DFT results

Crystal & Case & Functional & Remark & Segregation energy at the most stable site, relative to a substitutional site in bulk Mo (negative = favorable segregation) [eV] \\
\hline
Re impurity at the Σ9 (221)[11̄0] symmetric tilt grain boundary in body-centered cubic Mo & 1 solute atom per 0.89 nm² & RPBE & the same calculation in r2SCAN missed its lab check & -0.49 \\